Computed values

BiSb3S4F4 (Pm) by HSE06+D3(BJ) => formation energy -1.25 eV/atom
Mg5S3Se2 (I-4m2) by GGA-PBEsol => formation energy -1.33 eV/atom